{"compound": "linzhiite (FeSi2)", "system": "(101) surface plane, 7.1 Å thin film", "method": "DFT-PBEsol", "γ_surf [J/m^2]": 1.88}
{"compound": "W5Mo", "space_group": "C2/m", "system": "(100) surface plane, 18.9 Å thin film", "method": "DFT (r2SCAN)", "γ_surf [J/m^2]": 4.35}
{"compound": "Sc2SbSe", "space_group": "Pnma", "system": "(100) surface plane, 16.9 Å thin film", "method": "hybrid DFT (HSE06)", "remark": "doubtful: it includes the strain energy of another functional's geometry", "γ_surf [J/m^2]": 1.19}
{"compound": "Hf3Zr2Ti2N7", "space_group": "C2/m", "system": "(100) surface plane, 9.8 Å thin film", "method": "rev-vdW-DF2", "remark": "doubtful: it includes the strain energy of another functional's geometry", "γ_surf [J/m^2]": 2.38}
{"compound": "PdIn2", "space_group": "Fm-3m", "system": "(111) surface plane, 14.7 Å thin film", "method": "MACE-MPA-0 (machine-learned potential)", "γ_surf [J/m^2]": 0.61}
{"compound": "Ti4Co", "space_group": "I4/m", "system": "(100) surface plane, 7.0 Å thin film", "method": "BEEF-vdW", "remark": "doubtful: it includes the strain energy of another functional's geometry", "γ_surf [J/m^2]": 2.09}
{"compound": "Fe4Pt4Ni", "space_group": "I4/mmm", "system": "(100) surface plane, 16.1 Å thin film", "method": "BEEF-vdW", "remark": "doubtful: it includes the strain energy of another functional's geometry", "γ_surf [J/m^2]": 2.00}
{"compound": "LiBi3O4At2", "space_group": "Amm2", "system": "(110) surface plane, 7.9 Å thin film", "method": "PET-MAD-S 1.6+D3(BJ) (machine-learned potential)", "γ_surf [J/m^2]": 0.63}
{"compound": "RuIrO4", "space_group": "I4_1md", "system": "(100) surface plane, 9.5 Å thin film", "method": "hybrid DFT (HSE06)", "remark": "doubtful: it includes the strain energy of another functional's geometry", "γ_surf [J/m^2]": 1.64}
{"compound": "Nb4W3", "space_group": "Cm", "system": "(010) surface, 6.4 Å film", "method": "PET-OMAD-S (machine-learned potential)", "γ_surf [J/m^2]": 3.20}
{"compound": "ordered Hf0.2Ti0.8C", "space_group": "I4/m", "system": "(100) surface plane, 10.3 Å thin film", "method": "r2SCAN+D3(BJ)+SOC", "remark": "doubtful: it includes the strain energy of another functional's geometry", "γ_surf [J/m^2]": 2.98}
{"compound": "Ba2ZnAl", "space_group": "R3m", "system": "(11-20) surface plane, 4.5 Å thin film", "method": "r2SCAN+SOC", "γ_surf [J/m^2]": 0.51}
{"compound": "YNi2Sb2", "space_group": "P4/nmm", "system": "(100) surface plane, 4.4 Å thin film", "method": "hybrid DFT (HSE06)", "remark": "doubtful: it includes the strain energy of another functional's geometry", "γ_surf [J/m^2]": 0.73}
{"compound": "Sr2PdGa10", "space_group": "I4/mmm", "system": "(101) surface plane, 8.6 Å thin film", "method": "hybrid DFT (HSE06)", "remark": "doubtful: it includes the strain energy of another functional's geometry", "γ_surf [J/m^2]": 0.87}
{"compound": "Y6PdBi2", "space_group": "P-62m", "system": "(10-10) surface plane, 14.5 Å thin film", "method": "SOGGA", "remark": "doubtful: it includes the strain energy of another functional's geometry", "γ_surf [J/m^2]": 0.99}
{"compound": "CaAg2SiSe4", "space_group": "I222", "system": "(100) surface plane, 10.6 Å thin film", "method": "hybrid DFT (HSE06)", "remark": "doubtful: the cells may differ in a second way, such as a distortion that only some of them made, so their differences needn't come from the stated change", "γ_surf [J/m^2]": 0.27}
{"compound": "HfZr5N5", "space_group": "C2/m", "system": "(100) surface, 9.6 Å film", "method": "r2SCAN+SOC", "γ_surf [J/m^2]": 2.88}
{"compound": "AuAgCuIn", "space_group": "P3m1", "system": "(11-20) surface, 6.0 Å film", "method": "DFT (r2SCAN)", "γ_surf [J/m^2]": 0.68}
{"compound": "TiCu4", "space_group": "Pnma", "system": "(100) surface plane, 6.7 Å thin film", "method": "DFT (r2SCAN)", "γ_surf [J/m^2]": 1.93}
{"compound": "WPtAu", "space_group": "P4/nmm", "system": "(100) surface plane, 9.7 Å thin film", "method": "vdW-DF3-opt2", "remark": "doubtful: it includes the strain energy of another functional's geometry", "γ_surf [J/m^2]": 2.39}
{"compound": "CuInS2", "space_group": "R3m", "system": "(11-20) surface, 7.8 Å film", "method": "PET-MAD-S 1.6+D3(BJ) (machine-learned potential)", "γ_surf [J/m^2]": 0.58}
{"compound": "Ag3AuS2", "space_group": "Ibam", "system": "(010) surface, 6.3 Å film", "method": "DFT (r2SCAN)", "γ_surf [J/m^2]": 0.28}
{"compound": "MgCd2Zn2Se5", "space_group": "R3m", "system": "(11-20) surface plane, 4.1 Å thin film", "method": "HSE03", "remark": "doubtful: it includes the strain energy of another functional's geometry", "γ_surf [J/m^2]": 0.27}
{"compound": "BaRh2Zn", "space_group": "R3m", "system": "(11-20) surface, 8.7 Å film", "method": "DFT (r2SCAN)", "γ_surf [J/m^2]": 1.19}